Calculated properties

Experiment gives BiO2 (C2/c) an optical gap of 2.0 eV (monoclinic, powder, UV-Vis diffuse reflectance).
Task: estimate the DFT (r2SCAN) result for BiO2 in C2/c.
Answer: calculated E$_{gap}$ 1.64 eV

Task: estimate the DFT (r2SCAN) result for Nb5Ni in Cmmm (at 10 GPa) (remark: without LO-TO splitting).
Answer: top zone-centre optical mode 271 1/cm

Task: estimate the hybrid DFT (HSE06) result for KCaIrH$_6$ in #216 (remark: without LO-TO splitting).
Answer: top zone-centre optical mode 2059 1/cm

Task: estimate the DFT (r2SCAN) result for KNbO$_2$ in #160.
Answer: conduction-band effective mass 0.71 mₑ